Calculated properties

r2SCAN predicts that Ti7Tl2Ga2B8 (space group Pmn21) has a bulk modulus of 159 GPa. r2SCAN predicts that α-GaO(OH) (space group Pnma) has a bulk modulus of 141 GPa. r2SCAN gives KZr2O3 (space group P63/mmc, hexagonal) a bulk modulus of 131 GPa. r2SCAN gives HfNi3 (space group Pm-3m, cubic) a bulk modulus of 198 GPa. r2SCAN predicts that TlCu2Se2 (space group I4/mmm, tetragonal) has a bulk modulus of 43 GPa. r2SCAN gives Cu2Th3S7 (space group P21/c) a bulk modulus of 70 GPa. r2SCAN gives CsMnN2 (space group Cmce) a bulk modulus of 38 GPa. r2SCAN gives ThMn7Pt24 (space group Pm-3m) a bulk modulus of 217 GPa. r2SCAN gives LaCoSi3 (space group I4mm, tetragonal) a bulk modulus of 120 GPa. r2SCAN gives Mg2Pt6B (space group Fm-3m, cubic) a bulk modulus of 204 GPa. r2SCAN predicts that WTcIr2 (space group Ama2, orthorhombic) has a bulk modulus of 361 GPa. r2SCAN+rVV10 gives Zr2PS2 (space group R-3m, rhombohedral) a bulk modulus of 52 GPa. PBEsol gives Pt6Al3Ge2Si (space group P21, monoclinic) a bulk modulus of 170 GPa. r2SCAN predicts that ThNbC2 (space group Pnma, orthorhombic) has a bulk modulus of 203 GPa. r2SCAN predicts that MgRh2Pb2 (space group P-3m1, trigonal) has a bulk modulus of 99 GPa. r2SCAN predicts that Ba2Zr6N9 (space group P-31m) has a bulk modulus of 153 GPa. r2SCAN gives Zr3ReN6 (space group Cmc21, orthorhombic) a bulk modulus of 184 GPa. r2SCAN predicts that Ca3Y2GeS4 (space group Cm) has a bulk modulus of 65 GPa. r2SCAN predicts that CaBiAlTiO6 (space group R3, rhombohedral) has a bulk modulus of 137 GPa. r2SCAN gives La2BeSiO2 (space group P63/mmc, hexagonal) a bulk modulus of 99 GPa. r2SCAN gives Li5Ta6Se12 (space group Pnnm, orthorhombic) a bulk modulus of 69 GPa. r2SCAN gives Ca7MoO7 (space group P4/nmm, tetragonal) a bulk modulus of 122 GPa. r2SCAN gives TaNiGa (space group Pnma, orthorhombic) a bulk modulus of 205 GPa. r2SCAN predicts that NaMg2Sc2Zr2N3 (space group P-3m1, trigonal) has a bulk modulus of 79 GPa.